Cu2SrSi (space group P63/mmc, no. 194) by DFT (r2SCAN) => bulk modulus 71 GPa
moganite (SiO2) by DFT (r2SCAN) => bulk modulus 26 GPa; vs experimental value: SiO2 (amorphous, silica glass): bulk modulus = 37 GPa
UDyO4 (space group Fd-3m, no. 227) by DFT (r2SCAN) => bulk modulus 204 GPa
La3GeTe2 (space group Fddd, no. 70) by r2SCAN+D4 => bulk modulus 58 GPa